formula & space group & system & functional & result \\
\hline
CaSF6 & C2/m & - & DFT (r2SCAN) & volume 15.3 Å³/atom \\
LiCu4In & F-43m & - & RPA@r²SCAN & E$_{form}$ -0.10 eV atom⁻¹ \\
NbTi$_2$VO$_8$ & Cmm2, No. 35 & - & DFT (r2SCAN) & ρ$_{calc}$ 4.743 g/cm³; avg. NN distance r$_{NN}$ 1.949 Å; lattice parameter along the a axis 6.525 Å; unit-cell edge length b 6.565 Å; c lattice constant 6.008 Å; average Ti-site bond length (6 nearest neighbors) 1.970 Å \\
B2 MoW & - & -1% biaxial strain in the (001) plane & DFT (PBEsol) & minimum optical phonon frequency ω$_{min}$ at the Γ point (imaginary modes negative) 193.2 cm^-1 \\